Calculated properties

InGaP₂ (space group R3m), R3m chemical order, 12% hetero-pairs by PBEsol => energy relative to the R3m ordering with 25% unlike pairs -0.435 meV atom⁻¹
Al₈As₃Sb₅ (space group R3m), R3m chemical order, 12% hetero-pairs by MACE-MPA-0 (machine-learned potential) => energy relative to the R3m ordering with 25% unlike pairs -0.344 meV atom⁻¹
Cd₂STe (space group R3m), R3m chemical order, 38% hetero-pairs by BEEF-vdW => energy relative to the R3m ordering with 25% unlike pairs 0.734 meV atom⁻¹
Mg₂Hg₂ZnTe₅ (space group R3m), R3m chemical order, 0% hetero-pairs by HSE06 (remark: doubtful: it includes the strain energy of another functional's geometry) => energy relative to the R3m ordering with 25% unlike pairs 1.977 meV atom⁻¹